Relaxed structures from a DFT study of these cases:
- an O vacancy with added H and OH near the interface of SiO2 on Si(001) (model 2)
- an O vacancy near the interface of SiO2 on Si(001) (model 2)

They can include metastable forms and reference structures, such as a clean host or a free molecule. Learned potentials proposed many of the starting structures, and made any amorphous part.

A periodic cell (H8O84Si167, charge -2), relaxed in r2SCAN:
259
Lattice="12.1738 0 0 0 12.1738 0 0.0833 -0.0539 29.9199" pbc="T T T"
H 12.099 8.172 0.031
Si 9.06 6.944 0.201
Si 7.031 10.754 0.538
O 7.854 7.95 0.63
Si 4.096 5.242 0.668
Si 0.94 0.417 0.81
O 8.57 5.572 0.905
O 3.844 6.795 1.043
H 3.52 1.244 1.069
Si 10.058 3.017 1.064
Si 11.155 7.752 1.082
O 2.047 11.423 1.118
Si 4.908 1.76 1.206
Si 0.018 4.095 1.214
Si 10.916 11.649 1.236
Si 7.321 8.844 1.93
O 2.985 9.105 1.852
Si 6.143 0.056 2.21
Si 8.732 4.591 2.218
Si 1.138 2.335 2.29
Si 4.733 3.756 2.363
Si 3.537 7.658 2.403
Si 10.991 9.662 2.444
Si 2.511 10.566 2.439
Si 9.918 1.159 2.453
Si 12.055 6.07 2.452
Si 6.74 4.275 3.516
Si 5.589 8.009 3.483
Si 7.932 0.667 3.618
Si 9.03 9.193 3.603
Si 4.345 11.503 3.605
Si 2.96 3 3.677
Si 1.798 6.682 3.696
Si 10.265 5.466 3.799
Si 0.634 10.227 3.812
Si 11.639 1.817 3.859
Si 6.123 6.132 4.864
Si 3.679 1.165 4.97
Si 7.306 2.484 4.968
Si 2.393 4.841 5.038
Si 9.651 7.357 5.028
Si 4.939 9.716 4.996
Si 8.496 11 4.999
Si 10.961 3.665 5.141
Si 0.047 12.111 5.12
Si 1.217 8.438 5.159
Si 5.489 1.837 6.341
Si 4.292 5.492 6.289
Si 1.892 0.567 6.413
Si 9.106 3.038 6.413
Si 7.859 6.706 6.375
Si 11.503 7.892 6.434
Si 3.102 9.104 6.389
Si 6.706 10.368 6.385
Si 10.335 11.546 6.4
Si 0.612 4.272 6.472
Si 6.101 0.017 7.729
Si 4.88 3.675 7.702
Si 8.504 4.882 7.747
Si 3.677 7.277 7.731
Si 7.288 8.537 7.743
Si 9.734 1.205 7.755
Si 1.244 2.401 7.761
Si 12.149 6.094 7.806
Si 10.943 9.738 7.774
Si 2.481 10.925 7.77
Si 7.919 0.587 9.109
Si 11.576 1.786 9.114
Si 3.066 3.056 9.095
Si 6.688 4.258 9.108
Si 10.321 5.469 9.138
Si 1.836 6.729 9.111
Si 5.471 7.924 9.105
Si 9.11 9.13 9.113
Si 0.619 10.348 9.111
Si 4.298 11.579 9.112
Si 2.44 4.888 10.445
Si 3.665 1.226 10.466
Si 7.278 2.397 10.454
Si 10.941 3.614 10.46
Si 6.102 6.11 10.452
Si 9.731 7.325 10.479
Si 1.224 8.547 10.501
Si 4.895 9.758 10.471
Si 8.536 10.955 10.49
Si 12.189 12.143 10.519
Si 9.112 2.963 11.797
Si 0.596 4.281 11.788
Si 4.278 5.495 11.791
Si 7.916 6.731 11.836
Si 3.057 9.204 11.832
Si 6.717 10.356 11.848
Si 1.858 0.61 11.855
Si 5.466 1.806 11.862
Si 11.543 7.952 11.854
Si 10.363 11.503 11.89
Si 1.239 2.477 13.138
Si 8.487 4.82 13.072
Si 12.094 6.088 13.142
Si 3.699 7.351 13.105
Si 9.713 1.152 13.206
Si 4.866 3.679 13.179
Si 7.4 8.586 13.235
Si 6.034 12.129 13.242
Si 10.995 9.713 13.342
Si 2.465 10.991 13.283
Si 1.803 6.786 14.341
Si 11.585 1.847 14.455
Si 3.039 3.108 14.531
Si 6.721 4.256 14.504
Si 10.235 5.399 14.472
Si 5.527 7.962 14.478
Si 7.871 0.497 14.572
Si 0.66 10.42 14.697
Si 4.268 11.534 14.732
Si 9.194 9.086 14.772
Si 2.424 5.059 15.732
Si 7.373 2.414 15.814
Si 10.915 3.603 15.848
Si 6.291 6.183 15.78
Si 3.655 1.323 15.947
Si 1.346 8.49 15.889
Si 12.183 0.177 15.969
Si 9.357 6.987 15.971
Si 4.912 9.598 16.077
Si 8.524 10.961 16.119
O 7.78 6.602 16.469
H 0.109 8.047 16.592
Si 0.43 4.715 17.025
Si 4.189 6.078 16.986
Si 10.131 0.236 17.168
Si 5.549 2.007 17.184
Si 9.281 2.475 17.194
Si 1.766 1.052 17.311
Si 3.294 8.291 17.274
Si 6.778 9.997 17.503
Si 10.898 6.286 17.727
O 5.286 3.363 18.05
H 2.136 0.016 18.309
O 6.015 0.911 18.297
Si 1.401 3.157 18.465
Si 4.263 4.467 18.642
O 8.84 2.877 18.742
O 10 5.287 18.685
O 11.398 7.507 18.71
O 10.517 9.997 18.788
O 3.027 8.591 18.884
O 2.852 3.733 18.974
H 9.148 5.63 18.975
Si 6.018 11.627 18.976
Si 10.664 11.552 19.246
Si 7.324 8.467 19.328
O 6.398 7.108 19.442
O 8.913 8.033 19.456
Si 10.457 8.556 19.486
O 4.533 11.375 19.598
O 0.551 2.934 19.828
O 12.172 11.806 19.826
O 4.901 4.981 20.046
O 7.048 11.633 20.228
Si 8.875 2.964 20.348
Si 3.012 8.364 20.485
O 9.667 11.854 20.5
Si 5.468 6.39 20.583
H 7.009 9.206 20.572
O 2.4 0.084 20.869
O 10.37 2.815 20.916
O 4.2 7.344 20.939
O 11.114 8.748 20.948
O 8.044 1.734 20.984
O 8.204 4.323 20.953
O 1.546 7.873 20.974
Si 3.705 11.296 20.976
Si 8.223 0.133 21.086
Si 0.814 -0.02 21.185
Si 11.941 2.758 21.208
O 3.262 9.769 21.23
Si 0.109 7.932 21.72
O 0.23 1.339 21.832
O 11.732 6.417 21.805
O 6.392 6.005 21.869
O 4.641 11.721 22.22
O 0.105 3.883 22.299
Si 7.332 4.739 22.27
O 0.665 10.985 22.268
H 8.121 11.881 22.481
O 6.475 3.447 22.743
Si 12.011 5.322 22.947
O 0.185 8.641 23.186
O 8.263 5.156 23.536
Si 0.072 10.221 23.543
O 1.159 5.806 23.718
Si 4.631 -0.003 23.766
O 4.956 1.57 23.788
O 10.721 10.733 23.761
O 10.812 5.341 24.015
Si 6.102 2.646 24.097
O 3.166 11.883 24.389
Si 9.434 4.775 24.595
O 5.742 11.399 24.633
O 9.605 3.165 24.715
O 7.367 1.868 24.761
O 8.228 10.605 24.776
O 6.322 8.87 24.94
O 0.965 10.53 24.864
O 3.251 5.203 24.991
O 5.617 6.338 24.954
Si 9.746 11.081 25.006
O 5.508 3.727 25.13
O 9.676 0.525 25.192
Si 1.668 5.404 25.183
Si 8.858 1.91 25.409
Si 6.745 10.374 25.354
Si 4.75 5.087 25.509
Si 2.398 10.982 25.482
O 0.981 3.979 25.588
Si 6.048 7.594 25.877
O 3.302 9.699 25.873
O 9.173 5.444 26.048
O 1.313 6.619 26.196
O 10.344 10.176 26.199
O 2.925 2.491 26.541
O 7.38 7.246 26.719
O 0.465 1.556 26.796
Si 1.381 2.918 26.758
O 4.852 7.906 26.916
O 2.178 11.776 26.867
O 8.77 2.218 26.987
O 6.688 10.517 26.979
O 4.718 5.171 27.122
H 3.622 2.625 27.194
Si 8.271 6.014 27.269
Si 3.734 9.002 27.282
O 12.033 8.5 27.474
Si 1.105 7.429 27.59
Si 11.146 9.874 27.56
Si 0.921 0.237 27.662
O 7.291 4.808 27.747
O 12.034 11.205 27.826
O 2.434 8.301 27.934
O 5.416 2.917 28.072
O 1.127 3.702 28.127
O 5.523 0.298 28.229
Si 5.758 4.508 28.157
O 4.426 10.065 28.297
Si 5.851 10.87 28.359
O 9.277 0.147 28.464
Si 8.882 1.718 28.51
O 9.156 6.577 28.504
O 0.922 6.276 28.724
O 10.012 9.793 28.733
Si 5.864 1.673 29.033
O 1.285 0.753 29.151
O 7.461 1.839 29.262
Si 1.307 4.782 29.3
O 9.893 2.645 29.36
O 5.488 5.13 29.61
Si 9.395 11.097 29.572
O 2.887 4.716 29.718

A periodic cell (H8O84Si167, charge -2), relaxed in r2SCAN:
259
Lattice="12.1738 0 0 0 12.1738 0 0.0833 -0.0539 29.9199" pbc="T T T"
H 12.086 8.174 0.031
Si 9.052 6.95 0.212
Si 7.023 10.756 0.533
O 7.844 7.95 0.643
Si 4.102 5.251 0.659
Si 0.934 0.415 0.803
O 8.568 5.571 0.907
O 3.852 6.802 1.043
H 3.518 1.251 1.066
Si 10.063 3.021 1.076
Si 11.149 7.754 1.089
O 2.043 11.425 1.118
Si 4.906 1.768 1.201
Si 0.023 4.104 1.211
Si 10.911 11.646 1.236
Si 7.313 8.85 1.94
O 2.986 9.106 1.855
Si 6.139 0.06 2.206
Si 8.732 4.594 2.224
Si 1.139 2.338 2.282
Si 4.734 3.763 2.359
Si 3.539 7.659 2.405
Si 10.987 9.663 2.449
Si 2.51 10.567 2.438
Si 9.919 1.158 2.457
Si 12.055 6.073 2.456
Si 6.739 4.275 3.522
Si 5.588 8.006 3.493
Si 7.93 0.665 3.619
Si 9.027 9.191 3.608
Si 4.345 11.503 3.605
Si 2.961 3.001 3.673
Si 1.8 6.679 3.698
Si 10.265 5.466 3.804
Si 0.635 10.222 3.814
Si 11.643 1.817 3.857
Si 6.122 6.128 4.876
Si 3.68 1.167 4.969
Si 7.306 2.481 4.971
Si 2.395 4.838 5.042
Si 9.65 7.354 5.034
Si 4.936 9.715 5.001
Si 8.492 10.997 5.002
Si 10.964 3.663 5.144
Si 0.05 12.109 5.116
Si 1.218 8.434 5.163
Si 5.49 1.83 6.345
Si 4.292 5.48 6.303
Si 1.892 0.564 6.41
Si 9.109 3.033 6.415
Si 7.86 6.702 6.385
Si 11.504 7.882 6.439
Si 3.103 9.094 6.396
Si 6.704 10.361 6.391
Si 10.338 11.537 6.394
Si 0.615 4.267 6.476
Si 6.1 0.01 7.735
Si 9.745 1.195 7.748
Si 4.882 3.658 7.718
Si 3.678 7.266 7.743
Si 1.252 2.396 7.764
Si 8.506 4.874 7.755
Si 12.152 6.085 7.815
Si 7.284 8.532 7.757
Si 10.943 9.728 7.774
Si 2.476 10.918 7.764
Si 7.934 0.573 9.099
Si 11.586 1.776 9.111
Si 3.071 3.029 9.115
Si 6.693 4.246 9.122
Si 10.324 5.455 9.148
Si 1.84 6.71 9.126
Si 5.469 7.915 9.124
Si 9.114 9.121 9.12
Si 0.62 10.332 9.111
Si 4.287 11.568 9.109
Si 7.311 2.379 10.449
Si 3.664 1.192 10.493
Si 10.95 3.596 10.465
Si 2.451 4.864 10.46
Si 6.098 6.096 10.472
Si 9.734 7.314 10.485
Si 1.224 8.535 10.507
Si 4.866 9.755 10.476
Si 8.539 10.951 10.493
Si 12.196 12.132 10.509
Si 5.506 1.771 11.838
Si 9.13 2.952 11.817
Si 0.607 4.238 11.795
Si 4.276 5.475 11.823
Si 7.92 6.722 11.847
Si 6.691 10.372 11.823
Si 1.852 0.547 11.885
Si 11.547 7.937 11.858
Si 3.042 9.182 11.861
Si 10.374 11.516 11.882
Si 1.257 2.426 13.149
Si 4.942 3.634 13.147
Si 8.521 4.816 13.093
Si 12.12 6.062 13.126
Si 3.669 7.33 13.146
Si 9.738 1.148 13.241
Si 7.33 8.602 13.191
Si 10.983 9.718 13.32
Si 6.047 12.121 13.264
Si 2.421 10.924 13.361
Si 1.789 6.708 14.398
Si 11.62 1.818 14.513
Si 3.137 2.992 14.461
Si 6.751 4.266 14.52
Si 10.281 5.43 14.478
Si 5.505 7.952 14.499
Si 7.882 0.523 14.61
Si 9.11 9.183 14.657
Si 4.273 11.49 14.744
Si 0.593 10.302 14.797
Si 2.628 4.93 15.625
Si 7.433 2.458 15.848
Si 6.328 6.195 15.8
Si 9.341 7.128 15.794
Si 11.007 3.656 15.853
Si 3.694 1.264 15.971
Si 1.122 8.274 16.03
Si 12.155 0.115 16.056
Si 4.853 9.562 16.104
Si 8.488 10.981 16.16
O 7.835 6.67 16.422
Si 0.816 4.314 16.929
Si 4.229 6.002 17.024
Si 5.597 2.007 17.188
Si 9.377 2.604 17.208
Si 11.204 7.654 17.166
Si 10.101 0.241 17.301
Si 3.217 8.192 17.272
Si 1.859 0.757 17.38
Si 6.731 9.977 17.541
H 0.665 5.478 17.833
O 10.908 9.058 17.984
O 5.362 3.341 18.101
O 6.066 0.874 18.249
H 2.257 11.725 18.153
Si 1.558 2.83 18.512
H 10.893 5.797 18.474
O 11.24 6.691 18.53
O 9.154 3.44 18.65
Si 4.279 4.379 18.71
O 3.043 8.533 18.882
Si 6.057 11.643 19.028
O 2.946 3.509 19.078
Si 7.268 8.416 19.319
O 8.844 7.945 19.372
Si 10.174 8.88 19.426
O 6.324 7.077 19.463
Si 10.404 11.765 19.531
O 4.557 11.418 19.627
O 0.476 2.898 19.739
O 9.622 10.36 19.725
O 12 11.724 19.913
O 4.861 4.96 20.112
Si 8.908 3.315 20.249
O 7.091 11.803 20.281
O 7.824 2.15 20.527
Si 3.001 8.345 20.484
Si 5.425 6.379 20.634
O 11.223 8.617 20.608
H 6.987 9.193 20.553
O 9.659 0.431 20.706
O 2.319 0.087 20.766
Si 3.639 11.316 20.945
Si 8.084 0.641 21.047
O 10.334 3.048 20.969
O 8.267 4.616 20.986
O 4.181 7.355 20.993
O 1.562 7.793 20.96
Si 0.748 -0.009 21.179
Si 11.915 2.806 21.168
O 3.195 9.785 21.178
Si 0.076 7.884 21.586
O 0.163 1.37 21.782
O 11.684 6.387 21.772
O 6.315 6.033 21.952
O 0.216 3.902 22.244
O 4.527 11.751 22.216
Si 7.356 4.841 22.319
O 0.701 11.055 22.325
H 7.875 0.503 22.492
O 6.613 3.456 22.759
Si 12.025 5.314 22.916
O 0.065 8.664 23.022
Si 12.226 10.208 23.512
O 8.253 5.27 23.605
O 4.969 1.597 23.736
O 1.145 5.846 23.707
Si 4.587 0.032 23.756
O 10.718 10.756 23.759
O 10.83 5.279 23.986
Si 6.118 2.665 24.087
O 3.132 11.928 24.413
Si 9.44 4.798 24.608
O 5.706 11.412 24.596
O 9.541 3.181 24.7
O 8.204 10.655 24.729
O 7.324 1.865 24.832
O 0.977 10.421 24.836
O 5.611 6.369 24.947
O 6.324 8.894 24.927
O 3.237 5.248 24.987
Si 9.726 11.101 24.994
O 5.479 3.76 25.076
O 9.665 0.544 25.201
Si 1.652 5.434 25.171
Si 6.727 10.409 25.321
Si 8.836 1.923 25.427
Si 4.739 5.119 25.49
Si 2.379 10.963 25.464
O 0.985 3.999 25.577
Si 6.062 7.618 25.866
O 3.331 9.713 25.855
O 9.235 5.459 26.076
O 1.285 6.644 26.186
O 10.3 10.174 26.186
O 2.921 2.487 26.544
Si 1.382 2.936 26.749
O 7.408 7.261 26.684
O 0.462 1.577 26.788
O 4.88 7.929 26.925
O 6.679 10.555 26.948
O 2.122 11.743 26.851
O 8.793 2.242 27.004
O 4.716 5.18 27.104
H 3.625 2.671 27.178
Si 8.289 6.034 27.263
Si 3.747 9.019 27.27
O 12.028 8.53 27.474
Si 11.114 9.89 27.547
Si 0.892 0.245 27.648
Si 1.099 7.454 27.582
O 7.292 4.832 27.721
O 11.974 11.241 27.805
O 2.438 8.319 27.909
O 5.424 2.934 28.058
O 1.129 3.725 28.117
Si 5.762 4.526 28.139
O 5.531 0.32 28.225
O 4.426 10.09 28.286
Si 5.853 10.891 28.341
O 9.258 0.156 28.476
Si 8.884 1.732 28.524
O 9.148 6.596 28.514
O 0.929 6.3 28.718
O 9.988 9.798 28.726
Si 5.867 1.695 29.028
O 1.272 0.743 29.14
O 7.461 1.869 29.268
Si 1.308 4.802 29.292
O 9.902 2.647 29.374
O 5.49 5.144 29.595
Si 9.382 11.1 29.575
O 2.888 4.732 29.712

A periodic cell (H8O84Si167, charge +1, net moment 1 μB), relaxed in r2SCAN:
259
Lattice="12.1738 0 0 0 12.1738 0 0.0833 -0.0539 29.9199" pbc="T T T"
H 12.099 8.188 0.062
Si 9.044 6.969 0.222
Si 7.003 10.758 0.551
Si 4.063 5.25 0.661
O 7.823 7.949 0.672
Si 0.905 0.416 0.816
O 8.573 5.591 0.93
H 3.499 1.239 1.113
Si 10.024 3.016 1.083
O 3.798 6.798 1.054
Si 11.138 7.77 1.099
O 2.014 11.432 1.147
Si 4.884 1.769 1.218
Si 12.158 4.107 1.23
Si 10.88 11.654 1.259
Si 7.282 8.856 1.947
O 2.945 9.11 1.889
Si 6.116 0.066 2.217
Si 8.698 4.601 2.227
Si 1.098 2.344 2.297
Si 4.701 3.769 2.366
Si 3.496 7.656 2.41
Si 9.885 1.161 2.479
Si 12.017 6.08 2.47
Si 10.961 9.67 2.47
Si 2.479 10.575 2.458
Si 6.7 4.288 3.53
Si 5.547 8.011 3.498
Si 7.895 0.68 3.637
Si 8.997 9.207 3.623
Si 4.318 11.511 3.614
Si 2.92 3.019 3.676
Si 1.756 6.691 3.708
Si 10.232 5.473 3.82
Si 0.599 10.242 3.832
Si 11.609 1.827 3.873
Si 6.09 6.143 4.889
Si 3.639 1.18 4.972
Si 7.27 2.497 4.989
Si 2.352 4.852 5.048
Si 9.598 7.367 5.043
Si 4.899 9.727 5.009
Si 8.454 11.014 5.018
Si 12.182 12.126 5.132
Si 10.932 3.672 5.155
Si 1.18 8.448 5.167
Si 5.446 1.849 6.346
Si 4.25 5.501 6.299
Si 1.855 0.588 6.416
Si 9.071 3.058 6.425
Si 7.813 6.724 6.399
Si 11.458 7.911 6.43
Si 3.061 9.116 6.395
Si 6.662 10.379 6.397
Si 10.292 11.567 6.406
Si 0.575 4.292 6.483
Si 6.052 0.029 7.733
Si 4.84 3.685 7.706
Si 3.633 7.294 7.733
Si 9.694 1.222 7.766
Si 1.207 2.422 7.77
Si 8.458 4.899 7.761
Si 12.1 6.114 7.812
Si 7.235 8.553 7.76
Si 10.894 9.754 7.778
Si 2.444 10.942 7.767
Si 7.87 0.61 9.11
Si 11.541 1.808 9.122
Si 3.025 3.075 9.105
Si 6.641 4.276 9.117
Si 10.275 5.493 9.149
Si 1.788 6.747 9.114
Si 5.414 7.943 9.116
Si 9.061 9.147 9.117
Si 0.58 10.365 9.104
Si 4.249 11.595 9.118
Si 12.156 -0.014 10.509
Si 3.625 1.241 10.472
Si 7.229 2.417 10.463
Si 10.902 3.637 10.462
Si 2.397 4.912 10.451
Si 6.044 6.13 10.458
Si 9.68 7.35 10.485
Si 1.18 8.572 10.497
Si 4.827 9.775 10.485
Si 8.484 10.972 10.486
Si 9.069 2.981 11.792
Si 0.556 4.306 11.79
Si 4.225 5.522 11.811
Si 7.85 6.763 11.826
Si 11.499 7.984 11.846
Si 6.652 10.394 11.834
Si 1.822 0.626 11.858
Si 5.418 1.829 11.87
Si 2.993 9.224 11.859
Si 10.327 11.514 11.867
Si 8.407 4.843 13.043
Si 1.2 2.497 13.132
Si 12.054 6.124 13.132
Si 3.633 7.374 13.136
Si 5.986 -0.017 13.247
Si 9.68 1.155 13.182
Si 4.814 3.696 13.184
Si 7.318 8.627 13.21
Si 10.942 9.742 13.347
Si 2.416 11.014 13.318
Si 11.552 1.844 14.428
Si 10.168 5.456 14.406
Si 1.74 6.801 14.392
Si 7.848 0.509 14.548
Si 2.984 3.12 14.538
Si 6.671 4.274 14.502
Si 5.465 8.023 14.487
Si 9.097 9.149 14.733
Si 0.597 10.45 14.735
Si 4.229 11.565 14.758
Si 10.8 3.617 15.731
Si 6.225 6.22 15.745
Si 7.358 2.415 15.788
Si 2.407 5.055 15.776
Si 9.229 7.05 15.869
Si 1.357 8.544 15.931
Si 12.118 0.216 16.003
Si 3.626 1.363 15.971
Si 4.882 9.651 16.127
Si 8.46 10.996 16.129
O 7.699 6.662 16.434
H 12.16 7.959 16.528
Si 0.262 4.828 16.788
Si 4.16 6.14 16.979
Si 10.077 0.231 17.218
Si 5.549 2.05 17.169
Si 9.258 2.525 17.17
Si 11.106 6.692 17.187
Si 3.286 8.328 17.341
Si 1.773 0.943 17.364
Si 6.737 10.091 17.572
O 5.44 3.494 17.924
H 2.151 11.985 18.246
O 5.897 0.995 18.346
O 0.454 4.013 18.388
Si 4.388 4.522 18.585
O 8.974 3.223 18.651
O 11.244 7.218 18.73
O 10.754 9.815 18.669
Si 1.668 2.834 18.843
O 3.021 3.667 18.81
H 11.819 3.937 18.944
O 3.05 8.544 18.956
Si 5.969 11.73 19.069
Si 10.677 11.358 19.198
O 8.88 8.122 19.447
Si 7.301 8.537 19.369
O 6.375 7.186 19.474
Si 10.463 8.434 19.465
O 4.491 11.407 19.669
O 12.133 11.786 19.802
O 4.953 4.993 20.016
Si 9.195 3.07 20.25
O 6.991 11.883 20.314
O 1.221 2.71 20.379
O 10.835 3.062 20.41
O 9.585 11.409 20.405
Si 5.524 6.382 20.618
Si 3.038 8.308 20.568
H 6.995 9.308 20.597
O 8.656 1.674 20.812
O 2.309 0.022 20.94
O 11.136 8.577 20.915
Si 8.366 0.101 21.047
O 4.237 7.297 21.023
O 1.574 7.79 21.026
Si 3.655 11.276 21.049
O 8.5 4.273 21.078
Si 0.717 12.034 21.222
O 3.268 9.731 21.28
Si 12.106 2.659 21.362
Si 0.118 7.796 21.745
O 6.513 5.91 21.817
O 11.792 6.253 21.803
O 12.151 1.146 21.913
O 0.577 10.799 22.215
Si 7.461 4.669 22.288
O 4.59 11.724 22.274
O 12.161 3.716 22.549
H 8.259 11.999 22.475
O 6.612 3.338 22.676
Si 12.004 5.247 23.045
O 0.12 8.51 23.21
O 8.268 5.125 23.617
Si 12.202 10.098 23.555
O 1.183 5.736 23.745
Si 4.608 0.013 23.82
O 4.976 1.579 23.802
O 10.697 10.652 23.787
Si 6.166 2.621 24.07
O 10.807 5.388 24.096
O 3.136 11.909 24.433
Si 9.45 4.763 24.672
O 5.712 11.407 24.684
O 7.412 1.834 24.757
O 9.649 3.154 24.757
O 0.971 10.455 24.825
O 8.206 10.643 24.802
O 5.587 6.376 24.922
O 5.6 3.765 25.049
O 3.271 5.127 25.006
O 6.324 8.883 24.974
Si 9.74 11.059 25.033
O 9.725 0.507 25.21
Si 1.697 5.359 25.219
Si 8.895 1.885 25.426
Si 6.732 10.389 25.389
Si 4.789 5.082 25.476
Si 2.374 10.95 25.485
O 0.989 3.948 25.629
Si 6.034 7.595 25.886
O 3.302 9.685 25.878
O 9.188 5.416 26.124
O 1.34 6.589 26.215
O 10.314 10.148 26.233
O 2.893 2.41 26.643
O 7.358 7.208 26.725
O 0.428 1.528 26.817
Si 1.356 2.881 26.803
O 4.845 7.897 26.938
O 2.113 11.717 26.877
O 8.764 2.194 27.003
O 6.681 10.525 27.018
O 4.774 5.157 27.09
H 3.607 2.669 27.237
Si 8.265 6.01 27.312
Si 3.72 8.988 27.291
O 12.015 8.475 27.49
Si 1.097 7.413 27.596
Si 11.12 9.844 27.589
Si 0.88 0.206 27.677
O 7.316 4.794 27.827
O 2.418 8.293 27.946
O 11.989 11.183 27.876
O 5.412 2.919 28.088
O 1.071 3.675 28.166
Si 5.768 4.507 28.169
O 5.477 0.291 28.265
O 4.401 10.052 28.318
Si 5.814 10.866 28.376
O 9.268 0.134 28.488
Si 8.86 1.702 28.526
O 9.142 6.615 28.534
O 0.898 6.27 28.741
O 9.987 9.765 28.772
Si 5.843 1.669 29.042
O 1.255 0.737 29.165
O 7.439 1.806 29.283
Si 1.273 4.776 29.309
O 9.855 2.639 29.392
O 5.451 5.142 29.611
Si 9.372 11.081 29.583
O 2.852 4.699 29.736
